Calculated properties

At the r2SCAN level, IrRu$_{3}$V$_{4}$ (Pmmm) shows a main component V$_{zz}$ of the EFG tensor at Ir of 4.78 ×10²¹ V/m², an Ir-site field-gradient asymmetry parameter of 0.18, an Ir quadrupolar coupling magnitude of 94.3 MHz and a position of the highest-frequency peak in the iridium NQR spectrum of 47.4 MHz. According to r2SCAN, Al$_{3}$AuNi$_{2}$ (P4/mmm) has a main component V$_{zz}$ of the EFG tensor at Au of 3.59 ×10²¹ V/m², an Au-site field-gradient asymmetry parameter of 0.00, an Au quadrupolar coupling magnitude of 47.5 MHz and a position of the highest-frequency peak in the gold NQR spectrum of 23.8 MHz. According to r2SCAN, Sc3Au2Zn2 (Cmmm) has a main component V$_{zz}$ of the EFG tensor at Au of 15.4 ×10²¹ V/m², an Au-site field-gradient asymmetry parameter of 0.05, an Au quadrupolar coupling magnitude of 204 MHz and a position of the highest-frequency peak in the gold NQR spectrum of 102 MHz. At the r2SCAN level, Ga$_{2}$PtIrCa (P4/nmm) shows a main component V$_{zz}$ of the EFG tensor at Ir of 26.9 ×10²¹ V/m², an Ir-site field-gradient asymmetry parameter of 0.00, an Ir quadrupolar coupling magnitude of 531 MHz, a position of the highest-frequency peak in the iridium NQR spectrum of 266 MHz, a main component V$_{zz}$ of the EFG tensor at Pt of -7.95 ×10²¹ V/m² and a Pt-site field-gradient asymmetry parameter of 0.00. At the r2SCAN level, Pd$_{2}$IrPa (P4/mmm) shows a main component V$_{zz}$ of the EFG tensor at Ir of -21.1 ×10²¹ V/m², an Ir-site field-gradient asymmetry parameter of 0.00, an Ir quadrupolar coupling magnitude of 416 MHz and a position of the highest-frequency peak in the iridium NQR spectrum of 208 MHz. According to r2SCAN, Pt$_{5}$HfSb (P4/mmm) has a main component V$_{zz}$ of the EFG tensor at Hf of -5.04 ×10²¹ V/m², a Hf quadrupolar coupling magnitude of 410 MHz and a position of the highest-frequency peak in the hafnium NQR spectrum of 88.0 MHz. According to r2SCAN, Zn$_{3}$Pt$_{2}$Sc$_{3}$ (P$\bar{6}$2m) has a main component V$_{zz}$ of the EFG tensor at Pt of 29.7 ×10²¹ V/m² and a Pt-site field-gradient asymmetry parameter of 0.00. At the r2SCAN level, Al$_{4}$PtRu$_{3}$ (Pmmm) shows a main component V$_{zz}$ of the EFG tensor at Pt of 19.6 ×10²¹ V/m² and a Pt-site field-gradient asymmetry parameter of 0.30. At the r2SCAN level, Sc6IrAg5 (Immm) shows a main component V$_{zz}$ of the EFG tensor at Ir of -6.12 ×10²¹ V/m², an Ir-site field-gradient asymmetry parameter of 0.21, an Ir quadrupolar coupling magnitude of 121 MHz and a position of the highest-frequency peak in the iridium NQR spectrum of 60.8 MHz. According to r2SCAN, Al$_{4}$Au$_{4}$Sr (I4/m) has a main component V$_{zz}$ of the EFG tensor at Au of 34.9 ×10²¹ V/m² and an Au-site field-gradient asymmetry parameter of 0.35. At the r2SCAN level, Sr2IrPtAl4 (Amm2) shows a main component V$_{zz}$ of the EFG tensor at Ir of 23.3 ×10²¹ V/m², an Ir-site field-gradient asymmetry parameter of 0.10, an Ir quadrupolar coupling magnitude of 460 MHz, a position of the highest-frequency peak in the iridium NQR spectrum of 231 MHz, a main component V$_{zz}$ of the EFG tensor at Pt of 21.9 ×10²¹ V/m² and a Pt-site field-gradient asymmetry parameter of 0.35. According to r2SCAN+rVV10, OsCl$_{2}$F$_{3}$ (P$\bar{1}$) has a main component V$_{zz}$ of the EFG tensor at Os of -31.2 ×10²¹ V/m², an Os-site field-gradient asymmetry parameter of 0.36, an Os quadrupolar coupling magnitude of 649 MHz and a position of the highest-frequency peak in the osmium NQR spectrum of 331 MHz.